Calculated properties

optB88-vdW gives a neutral Ru vacancy (next to 6 Ru and 8 Ti) in ScTi2Ru3 (P4/mmm) (54-atom cell, from the pure elements) (remark: doubtful: it includes the strain energy of another functional's geometry) a ΔE$_{f}$ of 2.60 eV.